First-principles data

Compound	Symmetry	Theory	max. atomic moment [μB]	μ_0M_s [T]
tetragonal Cu2InO4	I41/a	r2SCAN+rVV10	0.56	0.00